Simulation summary

r2SCAN meta-GGA run on Sc5Ni6Al in #71 finished: L* value = 66, CIELAB red-green coordinate a* = 5, b* = -3, CIE 1976 a,b chroma = 6
r2SCAN meta-GGA run on HfSe in I41md finished: d_NN(Hf–Se) = 2.71 Å